{"compound": "Mo4CoGaSe7S", "space_group": "R3m, #160", "method": "DFT-HSE06", "net moment [μB/atom]": 0.1}
{"compound": "Zr4SnSe10", "space_group": "C2/m, #12", "system": "sheet, 2 layers", "method": "r2SCAN+D3(BJ)", "cleavage energy [J/m2]": 0.4}
{"compound": "PdCuSn", "space_group": "I4/mmm", "method": "PET-MAD-S 1.6 (machine-learned potential)", "remark": "without LO-TO splitting", "top optical phonon [cm-1]": 200}
{"compound": "FeCo6Ga5 (0 1 0) surface", "space_group": "Cmmm, #65", "system": "18.1 Å film", "method": "DFT-PBEsol", "mean distance to the nearest neighbour [Å]": 2.415, "distance between the film's outermost nuclei [Å]": 16.48, "shortest distance between two atoms [Å]": 2.338}
{"compound": "Ir2Pt (0001) surface", "space_group": "P-3m1, #164", "system": "13.4 Å film", "method": "OFR2", "density of states within about 0.2 eV of the Fermi level [states/eV per atom]": 1.439}
{"compound": "Zr6AuAg", "space_group": "I4/mmm, #139", "method": "EAM (force field)", "elastic constant C44 [GPa]": 47.35, "Poisson's ratio (Hill average)": 0.378, "longitudinal speed of sound in a polycrystal [km/s]": 4.141, "transverse speed of sound in a polycrystal [km/s]": 1.832, "elastic Debye temperature [K]": 219.1}
{"compound": "K2NaBi (10-10) surface", "space_group": "P6_3/mmc, #194", "system": "14.8 Å film", "method": "MS0", "work function [eV]": 2.4}
{"compound": "Ca2Pd3AuGa4", "space_group": "P-4m2, #115", "system": "Pd_Ga⁰ center (site 3 of 3), 30-atom cell", "method": "DFT-PBEsol", "density of states within about 0.4 eV of the Fermi level [states/eV per atom]": 0.482}
{"compound": "TaN (1 1 0) surface", "space_group": "I4_1md, #109", "system": "13.3 Å film", "method": "HISS+SOC", "remark": "doubtful: it includes the strain energy of another functional's geometry", "surface energy [J/m2]": 3.5}
{"compound": "Y2In2SeS5", "space_group": "Cm", "method": "r2SCAN+D3(BJ)", "mean electron mass [m_e]": 0.22}
{"compound": "Pt2In3", "system": "(0001) film, about 11 Å thick", "method": "DFT-PBEsol", "density of states within about 0.2 eV of the Fermi level [states/eV per atom]": 0.336}
{"compound": "In4AlGaF12", "space_group": "C2/m, #12", "method": "DFT-PBEsol", "remark": "doubtful: the cell and its end members may not have kept one structure", "energy of mixing from In2AlF6 and In2GaF6 in the C2/m structure [meV/atom]": -0.250}